1. Ni7FeO8 (Fm-3m, no. 225): r2SCANh heat of formation -1.47 eV per atom
2. SrCa2GeSe2S2 (Cm): r2SCAN+rVV10 density 3.75 g/cc, atomization energy per atom 4.58 eV per atom